Calculated properties

We ran r2SCAN meta-GGA on Li on Al's site in GaAl7N8 (Cm) (an ordered alloy, on the 2a site with 4 N neighbours at a mean 1.90 Å) and found that its distance from the Li atom to its nearest neighbour, N (charge -1) is 1.96 Å and its displacement of the Li atom from the lattice site (charge -1) is 0.20 Å.